First-principles data

Ca/Zr co-substituted AlN in the layered hexagonal phase, kept flat, with cation-site fractions of 16.7% and 16.7%, respectively, in-plane cell vectors of the wurtzite phase's (0001) plane scaled by +1% biaxial strain, one special quasi-random Al<sub>32</sub>Ca<sub>8</sub>Zr<sub>8</sub>N<sub>48</sub> cell | LDA (remark: not checked against measurements) | relative energy (wurtzite film = 0): 205.6 meV per formula unit
AlN in the flat-layer P6_3/mmc-type hexagonal structure (planarity imposed), cation sites 6.25% occupied by Zr and 2.08% vacant for charge neutrality, in-plane cell vectors of the wurtzite phase's (0001) plane scaled by +3% biaxial strain, one special quasi-random Al<sub>44</sub>Zr<sub>3</sub>N<sub>48</sub> cell | r2SCAN+rVV10 (remark: not checked against measurements) | relative energy (wurtzite film = 0): 140.9 meV per formula unit
Lu-substituted GaN in the layered hexagonal phase, kept flat, with Lu at 33.3% cation-site occupancy, in-plane cell vectors of the wurtzite phase's (0001) plane scaled by -1% biaxial strain, one special quasi-random Ga<sub>32</sub>Lu<sub>16</sub>N<sub>48</sub> cell | LDA (remark: not checked against measurements) | relative energy (wurtzite film = 0): 394.3 meV per formula unit
Zn/Si co-substituted AlN in the layered hexagonal phase, kept flat, with cation-site fractions of 16.7% and 16.7%, respectively, in-plane cell vectors of the wurtzite phase's (0001) plane scaled by +1% biaxial strain, one special quasi-random Al<sub>32</sub>Zn<sub>8</sub>Si<sub>8</sub>N<sub>48</sub> cell | LDA (remark: not checked against measurements) | relative energy (wurtzite film = 0): 415.9 meV per formula unit